DFT results

MnNbOF5·4H2O [P21] by r2SCAN+U+rVV10 => shear modulus 16 GPa, Young's modulus 37 GPa
CdInAsS [R3m] by r2SCAN+rVV10 => shear modulus 23 GPa, Young's modulus 61 GPa